Computed values

According to revPBE+D3(BJ), strontium tin arsenide (SrSn2As2) (R-3m, No. 166) (+1.6% biaxial strain in the (0001) plane) has an elastic strain energy of 4.450 meV atom⁻¹ and an average in-plane normal stress (+ tensile, − compressive) of 1.629 GPa.

According to Vashishta (force field), 27R-SiC (+1% biaxial strain in the (0001) plane, other dimensions held) has an elastic strain energy of 3.428 meV atom⁻¹ and an average in-plane normal stress (+ tensile, − compressive) of 5.109 GPa.

According to PBE, InGa3Sb4 (P-43m) (-2.25% biaxial strain in the (111) plane, other dimensions held) has an elastic strain energy of 12.25 meV atom⁻¹ and an average in-plane normal stress (+ tensile, − compressive) of -2.717 GPa.

According to SevenNet-0+D3(BJ) (machine-learned potential), ordered Ga0.5Al0.5N (R3m, No. 160) (-1.5% uniaxial strain along [11-20]) has an elastic strain energy of 2.148 meV atom⁻¹ and a uniaxial normal stress (compression negative) of -4.147 GPa.

At the r2SCAN+rVV10 level, Ga2NP (P3m1, No. 156) (-3% biaxial strain in the (0001) plane) (remark: doubtful: it includes the strain energy of another functional's geometry) shows an elastic strain energy of 3.454 meV atom⁻¹.

At the EAM (force field) level, Ni (Fm-3m) (-2.25% uniaxial strain along [110], other dimensions held) shows an elastic strain energy of 6.035 meV atom⁻¹ and a uniaxial normal stress (compression negative) of -8.224 GPa.

According to PBEsol+D3, magnesium cadmium zinc oxide (Mg3CdZn2O6) (Cm, No. 8) (+2.4% biaxial strain in the (001) plane, other dimensions held) has an elastic strain energy of 12.05 meV atom⁻¹ and an average in-plane normal stress (+ tensile, − compressive) of 6.136 GPa.

According to AM05, barium titanium tin oxide (Ba2TiSnO6) (P4/mmm, No. 123) (+2% biaxial strain in the (001) plane) has an elastic strain energy of 9.342 meV atom⁻¹ and an average in-plane normal stress (+ tensile, − compressive) of 5.752 GPa.

At the PBE level, barium bismuth tantalum oxide (Ba2BiTaO6) (Pmm2, No. 25) (+3% uniaxial strain along [001]) shows an elastic strain energy of 1.751 meV atom⁻¹ and a uniaxial normal stress (compression negative) of 1.081 GPa.

At the PBEsol level, quartz (SiO2) (P3221, No. 154) (+2% uniaxial strain along [0001], other dimensions held) shows an elastic strain energy of 1.115 meV atom⁻¹ and a uniaxial normal stress (compression negative) of 1.798 GPa.

At the PET-OMat-S (machine-learned potential) level, chromium niobium oxide (CrNbO4) (I-4m2, No. 119) (+3% biaxial strain in the (001) plane, other dimensions held) shows an elastic strain energy of 28.57 meV atom⁻¹ and an average in-plane normal stress (+ tensile, − compressive) of 11.23 GPa.

At the MACE-MPA-0 (machine-learned potential) level, lithium iron palladium oxide (Li3Fe3PdO8) (R-3m, No. 166) (+0.8% biaxial strain in the (0001) plane) shows an elastic strain energy of 1.274 meV atom⁻¹ and an average in-plane normal stress (+ tensile, − compressive) of 2.411 GPa.